First-principles data

Task: estimate the r2SCAN+rVV10 result for zinc blende Zn0.67Mg0.33O with Ca on 4.17% of the cation sites (stress-free, one quasi-random Zn30Mg16Ca2O48 cell).
Answer: average effective coordination number of Zn 4.0, mean bond distance of Zn to its bonded neighbours 1.973 Å, average effective coordination number of Mg 4.0, mean bond distance of Mg to its bonded neighbours 1.961 Å, average effective coordination number of Ca 4.0 and mean bond distance of Ca to its bonded neighbours 2.186 Å

Q: What does r2SCAN+rVV10 give for a superlattice of alternating (111) layers of rock-salt MgO and ZnO (periodic 3/1 stack of cation planes, vanishing stress tensor, sp. gr. R$\bar{3}$m) (remark: not checked against measurements)?
A: The effective CN of Zn atoms is 6, the maximum Zn displacement from the ideal position is 0.00 Å and the maximum O displacement from the ideal position is 0.04 Å.

Task: estimate the r2SCAN+rVV10 result for ZnO in the flat-layer P6_3/mmc-type hexagonal structure (planarity imposed), 25% of cation sites occupied by Ca (ε$_{xx}$ = ε$_{yy}$ = 0% referred to the wurtzite phase's (0001) plane, one SQS realization, Zn$_{36}$Ca$_{12}$O$_{48}$).
Answer: average effective coordination number of Zn 3.4, mean bond distance of Zn to its bonded neighbours 1.930 Å, average effective coordination number of Ca 4.7, mean bond distance of Ca to its bonded neighbours 2.215 Å, average effective coordination number of O 3.3 and mean bond distance of O to its bonded neighbours 1.975 Å

Q: What does r2SCAN+rVV10 give for ZnS in the flat-layer P6_3/mmc-type hexagonal structure (planarity imposed), 41.7% of cation sites occupied by Mg (zero pressure, one Zn$_{28}$Mg$_{20}$S$_{48}$ SQS)?
A: The average effective coordination number of Zn is 3.7, the mean bond distance of Zn to its bonded neighbours is 2.352 Å, the average effective coordination number of Mg is 4.5, the mean bond distance of Mg to its bonded neighbours is 2.492 Å, the average effective coordination number of S is 4.0 and the mean bond distance of S to its bonded neighbours is 2.408 Å.

Q: What does r2SCAN+rVV10 give for rock salt Zn0.67Mg0.33O with La on 4.17% of the cation sites and compensating vacancies on 2.08% of the cation sites (stress-free, one quasi-random Zn29Mg16La2O48 cell)?
A: The average effective coordination number of Zn is 5.7, the mean bond distance of Zn to its bonded neighbours is 2.126 Å, the average effective coordination number of Mg is 5.9, the mean bond distance of Mg to its bonded neighbours is 2.108 Å, the average effective coordination number of La is 5.9 and the mean bond distance of La to its bonded neighbours is 2.331 Å.